| crystal | case | method | remark | formation energy of the added O (relative to O2 at 0 K, uncorrected) [eV] | number of electrons that the defect gives the bottom electrode's own atoms (Bader) | number of electrons that the defect gives the top electrode's own atoms (Bader) | Bader charge of the added O [e] |
|---|---|---|---|---|---|---|---|
| MFM capacitor at V = 0 (film: Pca21 Hf$_{0.5}$Zr$_{0.5}$O$_2$ (111), both electrodes: Ru (0001)) | 6 cation planes thick, ordered alloy, hcp Ru strained to fit the film, abrupt single-domain model, polarization counted from cubic fluorite, polarized from bottom to top, with one added O atom just above cation plane 4 from the bottom (by its place in the cubic fluorite), one per 45 Å², neutral cell | r²SCAN+rVV10 | not checked against measurements; the added atom left the layer that it was put in | -3.34 | -0.03 | -0.82 | -1.16 |